Calculated properties

Cu14MgO16 (space group P-1) was studied in r²SCAN+U+rVV10, where its ΔHf equals -0.9 eV atom⁻¹.